[LDA] In4GaAlN6 [P3m1], -1% uniaxial strain along [11-20]: me* = 0.07 m0
[GGA-PBE] Al3P2As [P3m1]: hole effective mass (harmonic mean over directions) = 0.319 m0
[GLLB-SC] ordered Ge₀.₅Si₂.₅N₄ [Pm, no. 6]: calculated energy gap = 6.08 eV
[GGA-PBEsol] TiVGe₂Si₂ [C2, no. 5]: volume = 14.0 Å³ per atom